We ran r2SCAN+rVV10 on the band of the Ge-H stretch of GeH bonded to two Ge and Si (one mode per cell) on Si0.5Ge0.5(100)-(2×1) with the single dangling bond of every dimer atom passivated by H (1.2 nm² per periodic cell) (remark: one random arrangement of the alloy) and found that its mean length of the stretching bonds is 1.541 Å and its Cartesian force constant between the bond's two atoms (along the bond) is 15.0 eV/Å². We ran HSE06-D3//r2SCAN+rVV10 on SiH2Cl2 adsorbate on the (110) face of chlorinated rutile TiO2, 2.6 terminal Cl/nm² and 2.6 bridging Cl/nm² (coverage 0.87 per nm², reacted: split into SiHCl2 (on O) and H (on Cl), 1 Si-H bond opened) (remark: not checked against measurements; depends on the slab's thickness; other products may be lower) and found that its reactive adsorption energy from the gas (negative if exothermic) is -0.56 eV. When HfCl4 + Al(CH3)3 → Hf(CH3)Cl3 + Al(CH3)2Cl (gas-phase ligand exchange) is calculated with collision-limit rate theory on r2SCAN-D4//ωB97X-D3(BJ) (remark: not checked against measurements; no saddle was found, and the real rate may be far lower), the log10 of an upper bound on the rate constant in cm³ molecule⁻¹ s⁻¹ (100 °C, high-pressure limit) is -10.3, the log10 of an upper bound on the rate constant in cm³ molecule⁻¹ s⁻¹ (200 °C, high-pressure limit) is -9.9, the log10 of an upper bound on the rate constant in cm³ molecule⁻¹ s⁻¹ (300 °C, high-pressure limit) is -9.7 and the log10 of an upper bound on the rate constant in cm³ molecule⁻¹ s⁻¹ (400 °C, high-pressure limit) is -9.6. We ran transition-state theory on ωB97M(2)//PBE0-D3(BJ) on the gas-phase reaction SrCp2 + H2O → SrCp(OH) + CpH (remark: not checked against measurements; the saddle lies below the separated products; the barrier from the reactants' complex may be much higher) and found that its log10 of the rate per molecule in s⁻¹ under 100 Pa of the co-reactant (200 °C) is 0.0, its log10 of the rate per molecule in s⁻¹ under 100 Pa of the co-reactant (300 °C) is 0.6 and its log10 of the rate per molecule in s⁻¹ under 100 Pa of the co-reactant (400 °C) is 1.0.